BaVO3 [C2221]; r²SCAN+U; bulk modulus B_0: 126 GPa
Ti3Pt3GaGeSi [Cm]; r²SCAN; D_calc: 9.54 g/cm³; energy relative to competing phases: 42 meV atom⁻¹; cohesive energy E_c: 5.65 eV atom⁻¹; total DOS at the Fermi energy: 0.77 per eV per atom
Ti3InN [Pm-3m]; PBEsol; net spin moment: 0.00 Bohr magnetons per atom
Ac5InTe4 [I4/m], (310) surface; r²SCAN+rVV10; WF: 2.89 eV
SnGeO4 [Cmmm], temperature: 300, grain: 20, mass of: Ge, mass: 118.7; Boltzmann equation in r²SCAN, with Ge's mass set to 118.7; average lattice thermal conductivity at 300 K (BTE, r2SCAN) with the atomic mass of one element changed: 31.28 W/mK; phonon thermal conductivity κ_ph in the highest-κ direction at 300 K, from the Boltzmann equation with r2SCAN and a modified mass for one element: 35.72 W/mK; lowest directional κ_L at 300 K (r2SCAN, phonon BTE, mass of one element altered): 26.85 W/mK; r2SCAN-BTE phonon thermal conductivity anisotropy factor (highest/lowest direction) at 300 K after changing the atomic mass of one element: 1.33; direction-averaged κ_L at 300 K without isotope scattering (r2SCAN phonon BTE, modified atomic mass for one element): 32.67 W/mK; r²SCAN BTE mode-averaged phonon linewidth normalized by frequency at 300 K with mass substitution on one element: 1.13 %
Ti3SnO8 [Immm]; r²SCAN; shear modulus μ: 110 GPa; Young's modulus (Y): 285 GPa
HfMoTe2SeS [P-3m1], temperature: 300, doping: 20; scattering in proportion to the density of states in r²SCAN with spin-orbit coupling; Seebeck coefficient at 300 K and an electron concentration of 10²⁰ cm⁻³ with a scattering rate proportional to the density of states: -84 μV K⁻¹; thermoelectric power for 10²⁰ holes/cm³ at 300 K in the DOS scattering model: -8 μV K⁻¹
Hg2SiSe4 [I-42m]; r²SCAN+rVV10; cell volume per atom: 27.4 Å³ per atom
NaCuIn2Te4 [I-42m]; r²SCAN; heat of formation: -0.52 eV atom⁻¹
Cu4CdZnSn2S8 [P-42m]; r²SCAN; D_calc: 4.69 g/cm³; energy relative to competing phases: 10 meV atom⁻¹; cohesive energy E_c: 3.56 eV atom⁻¹
HfTiTaNb3O8N4(101) slab [P21]; r²SCAN; surface energy per unit area: 1.49 J/m²
Ta4ReRu [Cmmm]; r²SCAN; D_calc: 16.83 g/cm³; energy relative to competing phases: -8 meV atom⁻¹; cohesive energy E_c: 8.01 eV atom⁻¹; total DOS at the Fermi energy: 0.31 per eV per atom
type-I clathrate Sn [Pm-3n]; HSE06; net spin moment: 0.00 Bohr magnetons per atom
YCuTe2 [P3m1], temperature: 300; Boltzmann equation in PET-MAD, on a structure that the potential relaxed and DFT didn't; average phonon thermal conductivity at 300 K from Boltzmann transport with an ML potential: 3.91 W/mK; BTE-calculated κ_latt in the direction of easiest heat flow at 300 K (ML interatomic potential): 4.33 W/mK; lowest principal lattice thermal conductivity (LTC) at 300 K from a phonon BTE calculation with a machine learning potential (MLP): 3.08 W/mK; max/min LTC anisotropy at 300 K (MLIP-BTE): 1.40; MLIP-BTE average κ_lat at 300 K with no isotope scattering: 3.94 W/mK; average phonon broadening relative to mode frequency at 300 K from the BTE with a machine-learning force field: 1.80 %
Ni2VO4F [C2/c]; r²SCAN+U; heat of formation: -1.90 eV atom⁻¹
TbSb2 [Cmce]; r²SCAN+rVV10; D_calc: 8.10 g/cm³; energy relative to competing phases: 28 meV atom⁻¹; total DOS at the Fermi energy: 0.25 per eV per atom